Calculations on neutral yttrium on the lanthanum site (Y_La) in YLa6Se8 (I4/mmm) (30-atom cell, μi = μi(pure element)) with vdW-DF (remark: doubtful: it includes the strain energy of another functional's geometry) yield an E_f of 0.2 eV. Calculations on ordered K0.5Rb1.5NaIrBr6 (Cm) with DFT-r2SCAN (remark: doubtful) yield a hole eff. mass (directional harmonic avg.) of 2.597 m₀.